First-principles data

compound	space group	system	method	result
Sn2GeSeTe2	P3m1	-0.5% biaxial strain in the (0001) plane	PBEsol	unit cell dimension a 4.241 Å; c-axis length 10.69 Å; theoretical density 6.422 g/cm^3; ⟨d_NN⟩ 2.924 Å; minimum first-shell distance around Te 2.876 Å; distance from Te to its farthest first-shell neighbor 3.228 Å
MnHf2Ag2F14	C2/m, No. 12	-	PBE+U	maximum atom-resolved spin moment 4.470 Bohr magnetons